Simulation summary

Compound	System	Method	Mean nearest-neighbour (NN) spacing [Å]	out-of-plane distance between the outermost atoms [Å]	a [Å]	Lattice parameter b [Å]	Average distance between In and its 4 nearest neighbours [Å]	Average distance between Ga and its 4 nearest neighbours [Å]
indium gallium selenide In3Ga5Se8	isolated sheet	DFT-PBEsol	2.490	5.224	7.663	13.30	2.619	2.495